Simulation summary

Calculations on the reaction Si-N + HF → Si-F + H-N of one molecule with one Si-N bond in SiBCN glass (H atomic fraction 8%, model stoichiometry Si28B24N54C8H10) (single bond of length 1.8 Å chosen for a low saddle-point energy, nearest neighbours 3 N and 1 C for the attacked Si and 3 Si for the leaving N, angles to the bond at the latter 100° and 107°) with transition-state theory on r2SCAN+rVV10 (remark: not checked against measurements; the glass is a bond-switching model; the attacked bond doesn't fully break; no tunnelling or back reaction) yield a log10 prefactor (s⁻¹, incl. ZPE term, 25 °C) of 12.1, a log10 prefactor (s⁻¹, incl. ZPE term, 400 °C) of 12.0 and a log10 prefactor (s⁻¹, incl. ZPE term, 900 °C) of 12.0.
Calculations on tris(dimethylamino)silane adsorbed on a full inhibitor layer of (dimethylamino)trimethylsilane (bound by SiMe3(NMe2) → SiC5H14N* + ½ H2; 2.0 per nm²) on bare W(110) (1.48 nm² cell) with r2SCAN+rVV10 (remark: not checked against measurements) yield a ΔE_ads for the molecularly adsorbed state (negative = stable) of -0.62 eV.
Calculations on a Fe substitutional on Si (Fe_Si) in α-quartz silicon(IV) oxide [P3221] (charge 0, spin 2, about C2 symmetry, nucleus: Fe with 4 O at 1.74 to 1.76 Å, part of the defect and with the most spin) with r2SCAN on HSE06 geometries (remark: transition-metal guests' couplings missed their lab check; the orbital term is left out, and may be large) yield an A_iso(⁵⁷Fe) of -12.8 MHz and an anisotropic ⁵⁷Fe hyperfine coupling constant b (A∥ = a + 2b) of 3.14 MHz.
With r2SCAN+rVV10, we obtain for monoclinic (P21/c) ZrO2 with Mg on 3.12% of the cation sites and compensating vacancies on 1.56% of the O sites (stress-free, one quasi-random Zr31MgO63 cell) a mean static dielectric constant at fixed strain of 19.2, a lowest principal static dielectric constant at constant strain of 16.1, an intermediate principal static dielectric constant (strain-clamped) of 20.1 and an ε_max^S (static, largest principal value) of 21.4.
With PBEsol, we obtain for polar orthorhombic (Pca21) ZrO2 with Al on 3.12% of the cation sites and F on 1.56% of the anion sites (zero stress, single Zr31AlO63F SQS cell, homogeneous polarization switching with polar and spacer layers interchanged) (remark: not checked against measurements) an energy of the polarization-reversed state with respect to the starting state, for a fixed dopant arrangement of 15.2 meV per formula unit and a P_s = ΔP/2 along the c axis of 50.0 μC cm⁻².
With LAK on r2SCAN geometries, we obtain for an O atom (bonded to 3 In and 1 Ga at 1.83 to 2.60 Å) (the higher in coupling of 2 such) in a-In-Ga-O (cation ratio In:Ga = 2:1) (non-defective cell, melt-quench realization 2) (remark: such values missed their lab check; a learned potential made the glass) a C_Q(¹⁷O) of -3.25 MHz.
With ωB97M-V/SMD//B3LYP-D4, we obtain for the wet-etch step in which H2SO4 in water breaks the Ge-O bond of the GeO2 cluster model Ge(OH)3-OGe(OH)3 (associative route in 1 M pre-associated etchant with 3 extra explicit solvent waters) (remark: this method missed its lab check) a ΔE‡_elec(gas) contribution to ΔG‡ (25 °C) of -124.7 kJ mol⁻¹, a contribution of implicit solvation to the free energy of activation at 25 °C of 72.7 kJ mol⁻¹, a vibrational zero-point term in the activation Gibbs energy at T = 25 °C of 19.7 kJ mol⁻¹, a thermal enthalpy contribution to the Gibbs free energy of activation at 25 °C of -5.1 kJ mol⁻¹ and an entropy term (-TΔS) of the free energy barrier at 25 °C of 71.5 kJ mol⁻¹.
With a collision-limit estimate on ωB97M(2)//PBE0-D3(BJ), we obtain for the gas-phase reaction [Ca(OtBu)2]2 → 2 Ca(OtBu)2 (remark: not checked against measurements) a log10 of an upper bound on the high-pressure rate constant in s⁻¹ at 200 °C of -6.7, a log10 of an upper bound on the high-pressure rate constant in s⁻¹ at 300 °C of -1.7 and a log10 of an upper bound on the high-pressure rate constant in s⁻¹ at 400 °C of 1.9.
Calculations on the etch step (*Si)2(*SiCl)SiCl → the surface without it + SiCl2(g) (SiCl2 leaving, with its neighbour's Cl; once the site has reacted with 1 Cl2) on bare Si(100), with buckled dimers (p(2×2)) (1.18 nm² cell) with RPBE//r2SCAN+rVV10 (remark: not checked against measurements; for the first to leave a perfect terrace; it's only for a move to another site) yield an energy change of the surface reaction up to the adsorbed products, without desorption of 2.30 eV.
Calculations on the gas-phase reaction ZnMe(OiPr) → ZnMe(OH) + propene with transition-state theory on PBE0-D3(BJ) (remark: not checked against measurements) yield a log10 k∞ (s⁻¹) at 200 °C of -13.7, a log10 k∞ (s⁻¹) at 300 °C of -8.8 and a log10 k∞ (s⁻¹) at 400 °C of -5.4.
Calculations on gaseous Ni(CO)2(CNMe) (name: dicarbonyl(methyl isocyanide)nickel) with ωB97M-V//ωB97X-D3(BJ) yield a Ni 3d AO contribution to the ionized MO (vertical ionization) of 78 %, a C 2p AO contribution to the ionized MO (vertical ionization) of 7 % and a √⟨r²⟩ of the orbital emptied upon vertical ionization of 1.2 angstrom.
With r2SCAN-D4/SMD//B3LYP-D4 with no outer waters, we obtain for the aqueous conversion of [B(C4H4O6)(OH)2]⁻ (tetrahedral, singlet, ligand bound by 1 alcohol O and 1 carboxyl O, protonated at alcohol O and carboxyl O) to [B(C4H3O6)(OH)]⁻ (trigonal planar, singlet, ligand bound by 2 alcohol O, protonated at carboxyl O) (balanced by liquid water; ligand, in any protonation state: L-tartrate) (remark: not checked against measurements) a standard free energy change ΔG° at 25 °C of -2.3 kJ mol⁻¹.